Crystal; Symmetry; System; Functional; Remark; Magnetic moment per atom [μB/atom]
V2Ni2O7; #15; -; r2SCAN meta-GGA; not the ground state; 0.36
Ba2Mn2O5; P4/mmm; -; DFT (PBEsol); not the ground state; 0.83
Ni2PdCu3Fe6; #123; -; HSE06 hybrid DFT; -; 1.68
MnCu2; Immm; -; DFT (PBEsol); -; 1.22
C12H12Br2Cl2CuN2; P-1; +3% biaxial strain in the (001) plane, other dimensions held; N12-SX; -; 0.03
Zn2Gd; Fd-3m; +1% uniaxial strain along [110]; DFT (PBEsol); -; 0.00
MnRb2Br4; #69; [001] axis strained uniaxially by +2%; HSE06 hybrid DFT; -; 0.00
MoCu3S4; P-43m; on the lattice of MoCu3Se4; LAK; -; 0.12